* Hf4BO3 (Pm-3m, cubic), on the lattice of Hf4BN3: revTPSS calculated band gap 0.00 eV
* MnNi6Zn (P-6m2, hexagonal), -3.6% uniaxial strain along [1-100]: WC calculated band gap 0.00 eV